| crystal | space group | case | functional | remark | result |
|---|---|---|---|---|---|
| borosilicate glass with 4 B per 15 Si and one extra Ga atom | - | average of the lowest-energy sites of the cells | HSE06 on r2SCAN geometries | not checked against measurements; the glass is a bond-switching model | (1+/3+) thermodynamic transition level above the valence band edge 0.69 eV; (0/1+) thermodynamic transition level above the valence band edge 5.52 eV |
| O interstitial defect in amorphous InGaZnO₄ | - | at a site where it rests at charge 0 as a peroxide ion, with O bonded to Ga at 2.00 Å, Zn at 2.28 Å, and O bonded to Ga at 1.93 Å, Zn at 2.14 Å, In at 2.43 Å | HSE06 | a learned potential made the glass; not checked against measurements, and a related check on crystals missed; one site in one model; includes a lasting rearrangement of the glass | (2-/0) thermodynamic transition level above the valence band edge 1.52 eV |
| C replacing one S atom in an isolated Janus MoSSe monolayer of 2H type | - | - | r2SCAN+rVV10 | such values missed their lab check | (0/1+) thermodynamic transition level above the valence band edge -0.27 eV; (0/1+) thermodynamic transition level below the conduction band edge 1.94 eV; (+1/0) transition level referenced to vacuum -6.15 eV; (1-/0) thermodynamic transition level above the valence band edge 1.28 eV; (1-/0) thermodynamic transition level below the conduction band edge 0.39 eV; (0/-1) transition level referenced to vacuum -4.60 eV |
| α-gallium sesquioxide | R3̄c | P_O defect | r2SCAN with HSE06 band edges | an unsure finite-size correction; a charge may not be stable; the host's gap may be too narrow; this method missed its lab check | (4+/5+) thermodynamic transition level above the valence band edge 2.39 eV; (4+/5+) thermodynamic transition level below the conduction band edge 2.25 eV; (3+/4+) thermodynamic transition level above the valence band edge 2.59 eV; (3+/4+) thermodynamic transition level below the conduction band edge 2.05 eV |
| beta-trisilicon tetranitride | P6₃/m | Ti_Si defect | G0W0@r2SCAN + r2SCAN relaxation energies | less sure for a partly filled d or f shell; the host's gap may be too narrow; not converged with the cell's size; not checked against measurements | (1-/0) thermodynamic transition level above the valence band edge 4.09 eV |
| sinoite (disilicon dinitride oxide) | - | Er_Si defect | DD-RSH-CAM | the carriers may be the host's own; a charge may not be stable; the host's gap may be too wide; this method missed its lab check; 4f levels left out | (0/3+) thermodynamic transition level above the valence band edge 1.49 eV; (0/3+) thermodynamic transition level below the conduction band edge 6.62 eV |
| 4H-carborundum | P6₃mc | La_Si defect, 2a site, CN = 4 (C), d_avg = 1.88 Å | r2SCAN with HSE06 band edges | less sure for a partly filled d or f shell; the host's gap may be too narrow; this method missed its lab check | (1+/2+) thermodynamic transition level above the valence band edge 0.33 eV; (1+/2+) thermodynamic transition level below the conduction band edge 2.81 eV; (0/1+) thermodynamic transition level above the valence band edge 0.76 eV; (0/1+) thermodynamic transition level below the conduction band edge 2.38 eV; (1-/0) thermodynamic transition level above the valence band edge 1.30 eV; (1-/0) thermodynamic transition level below the conduction band edge 1.84 eV |
| zincite (zinc monoxide) | - | V_Zn defect, energetically preferred configuration in each charge state | HSEsol | not checked against measurements | (1-/0) thermodynamic transition level above the valence band edge 0.67 eV; pressure coefficient of ε(0/-1) − E_V -8 meV/GPa; d(E_C − E_T)/dp, 0/-1 level 23 meV/GPa |
| zincblende GeSi | F4̄3m | Ag_Si defect | HSE06 | less sure for a partly filled d or f shell | (0/1+) thermodynamic transition level above the valence band edge 0.24 eV; (0/1+) thermodynamic transition level below the conduction band edge 0.85 eV; (1-/0) thermodynamic transition level above the valence band edge 0.61 eV; (1-/0) thermodynamic transition level below the conduction band edge 0.48 eV |
| diamond (carbon) | - | Liᵢ defect | G0W0@r2SCAN + r2SCAN relaxation energies | the carriers may be the host's own; a lower state may be missing; the host's gap may be too narrow; not converged with the cell's size; not checked against measurements | (0/1+) thermodynamic transition level above the valence band edge 5.12 eV |
| 2H-WSe2 | P63/mmc | Hf on W's site | DD-RSH-CAM | spin-orbit coupling matters here, and is left out; less sure for a partly filled d or f shell | (2-/1-) thermodynamic transition level above the valence band edge 0.77 eV; (2-/1-) thermodynamic transition level below the conduction band edge 0.74 eV |
| wurtzite aluminium nitride | - | O_N-V_N associate, energetically preferred configuration in each charge state | r²SCAN | the pair may not be bound; its two charges lie on unlike sites or axes; not checked against measurements | (1+/2+) thermodynamic transition level above the valence band edge 2.87 eV; pressure coefficient of ε(+2/+1) − E_V -3 meV/GPa; d(E_C − E_T)/dp, +2/+1 level 45 meV/GPa |
| Ru on S's site in free-standing monolayer 2H-WS2 | - | - | r2SCAN+rVV10 + SOC | such values missed their lab check | (0/1+) thermodynamic transition level above the valence band edge -0.09 eV; (0/1+) thermodynamic transition level below the conduction band edge 1.80 eV; (+1/0) transition level referenced to vacuum -5.81 eV; (1-/0) thermodynamic transition level above the valence band edge 1.68 eV; (1-/0) thermodynamic transition level below the conduction band edge 0.03 eV; (0/-1) transition level referenced to vacuum -4.04 eV |
| corundum (aluminum(III) oxide) | - | Os_Al defect, M_tot = 2 μ_B at q = +1, M_tot = 1 μ_B at q = 0 | HSE06 | - | (0/1+) thermodynamic transition level above the valence band edge 3.51 eV; (0/1+) thermodynamic transition level below the conduction band edge 4.60 eV |
| tungstia | P2₁/c | Sn_W defect | r2SCAN with HSE06 band edges | the host's gap is unsure; the carriers probably lie mostly on the host's atoms | (1+/2+) thermodynamic transition level above the valence band edge 1.01 eV; (1+/2+) thermodynamic transition level below the conduction band edge 2.10 eV |
| rocksalt magnesium monoxide | - | S_O defect, M_tot = 0 μ_B at q = +4, M_tot = 1 μ_B at q = +3 | HISS | one charge is never the lowest (negative U); an unsure charge correction; this method missed its lab check | (3+/4+) thermodynamic transition level above the valence band edge 1.97 eV; (3+/4+) thermodynamic transition level below the conduction band edge 5.84 eV |
| isolated Au adatom on an unsupported 1T-SnSe₂ monolayer | - | - | r2SCAN+rVV10 + SOC | depends on the cell's size; such values missed their lab check | (1-/0) thermodynamic transition level above the valence band edge 1.17 eV; (1-/0) thermodynamic transition level below the conduction band edge -0.09 eV; (0/-1) transition level referenced to vacuum -5.13 eV |
| 2H-molybdenum(IV) selenide | - | Ta_Mo defect | DD-RSH-CAM | spin-orbit coupling matters here, and is left out; may be too deep; less sure for a partly filled d or f shell; this method missed its lab check | (1-/0) thermodynamic transition level above the valence band edge 0.20 eV; (1-/0) thermodynamic transition level below the conduction band edge 1.18 eV |
| zirconium(IV) silicate | I4₁/amd | La_Zr defect, energetically preferred configuration in each charge state | DD-r2SCAN | not checked against measurements | (1-/0) thermodynamic transition level above the valence band edge 1.06 eV; pressure coefficient of ε(0/-1) − E_V -4 meV/GPa; d(E_C − E_T)/dp, 0/-1 level 31 meV/GPa |
| wurtzite gallium mononitride | P6₃mc | Pb_Ga defect, M_tot = 0 μ_B at q = +1, M_tot = 1 μ_B at q = 0 | r²SCAN | this method missed its lab check | (0/1+) thermodynamic transition level above the valence band edge 2.05 eV; (0/1+) thermodynamic transition level below the conduction band edge 0.32 eV |
| S on Mo's site in free-standing monolayer MoS2 (2H) under 2% biaxial compression | - | - | HSE06 | such values missed their lab check | (2-/1-) thermodynamic transition level above the valence band edge 2.63 eV; (2-/1-) thermodynamic transition level below the conduction band edge -0.13 eV; (-1/-2) transition level referenced to vacuum -3.66 eV |
| diamond-cubic Ge | Fd-3m | interstitial Ta | G0W0@r2SCAN + r2SCAN relaxation energies | an unsure finite-size correction; a lower state may be missing; spin-orbit coupling matters here, and is left out; less sure for a partly filled d or f shell; a charge may not be stable; not converged with the cell's size; not checked against measurements | (1+/2+) thermodynamic transition level above the valence band edge 0.25 eV |
| zincblende zinc monoselenide | - | Niᵢ defect | G0W0@r2SCAN + r2SCAN relaxation energies | a lower state may be missing; less sure for a partly filled d or f shell; the host's gap may be too narrow; not converged with the cell's size; not checked against measurements | (0/1+) thermodynamic transition level above the valence band edge 1.86 eV |
| Al₇GaN₈ | Cm | Sb_Al defect, ordered compound, not a random alloy, Wyckoff site 4b, 4 × N at d_avg = 1.89 Å | G0W0@r2SCAN + r2SCAN relaxation energies | a charge may not be stable; the host's gap may be too narrow; not converged with the cell's size; not checked against measurements | (1-/0) thermodynamic transition level above the valence band edge 5.08 eV; (2-/1-) thermodynamic transition level above the valence band edge 5.12 eV |
| cubic Sc2O3 | Ia-3 | Al on Sc's site, in its lowest form at each charge | r²SCAN | its two charges lie on unlike sites or axes; one charge would lose its carrier to a band; not checked against measurements | (0/1+) thermodynamic transition level above the valence band edge -0.13 eV; pressure coefficient of ε(+1/0) − E_V -13 meV/GPa; d(E_C − E_T)/dp, +1/0 level 21 meV/GPa |
| ferroelectric orthorhombic zirconium(IV) oxide | - | Li_Zr defect | G0W0@r2SCAN + r2SCAN relaxation energies | a charge may not be stable; the host's gap may be too narrow; the carriers probably lie mostly on the host's atoms; not converged with the cell's size; not checked against measurements | (0/1+) thermodynamic transition level above the valence band edge 1.23 eV |
| vacancy on an inner site of N in free-standing monolayer WSi2N4 | - | - | rev-vdW-DF2 | such values missed their lab check | (0/1+) thermodynamic transition level above the valence band edge 0.64 eV; (0/1+) thermodynamic transition level below the conduction band edge 1.44 eV; (+1/0) transition level referenced to vacuum -4.70 eV; (1-/0) thermodynamic transition level above the valence band edge 1.40 eV; (1-/0) thermodynamic transition level below the conduction band edge 0.68 eV; (0/-1) transition level referenced to vacuum -3.94 eV |
| quartz-type germanium(IV) oxide | - | Sn_Ge defect | DD-RSH-CAM | the carriers may be the host's own; a charge may not be stable; the host's gap may be too wide | (1+/2+) thermodynamic transition level above the valence band edge 0.93 eV; (1+/2+) thermodynamic transition level below the conduction band edge 7.74 eV |
| zincblende aluminum monophosphide | F4̄3m | Ni_Al defect | HSE06 | less sure for a partly filled d or f shell; this method missed its lab check | (1-/0) thermodynamic transition level above the valence band edge 0.78 eV; (1-/0) thermodynamic transition level below the conduction band edge 1.50 eV |
| S on Pt's site in free-standing monolayer 1T-PtS2 | - | - | rev-vdW-DF2 | such values missed their lab check | (1+/2+) thermodynamic transition level above the valence band edge -0.83 eV; (1+/2+) thermodynamic transition level below the conduction band edge 2.59 eV; (+2/+1) transition level referenced to vacuum -7.39 eV; (0/1+) thermodynamic transition level above the valence band edge 0.30 eV; (0/1+) thermodynamic transition level below the conduction band edge 1.46 eV; (+1/0) transition level referenced to vacuum -6.26 eV |
| zinc-blende GaAs | F-43m | Cu on Ga's site next to interstitial H, in its lowest form at each charge | DD-r2SCAN | - | (1-/0) thermodynamic transition level above the valence band edge 0.23 eV; pressure coefficient of ε(0/-1) − E_V -3 meV/GPa; d(E_C − E_T)/dp, 0/-1 level 116 meV/GPa |
| ferroelectric lithium metaniobate | R3c | Moᵢ defect | HSE06 | a lower state may be missing; less sure for a partly filled d or f shell; the host's gap is unsure; this method missed its lab check | (0/2+) thermodynamic transition level above the valence band edge 4.22 eV; (0/2+) thermodynamic transition level below the conduction band edge 1.01 eV |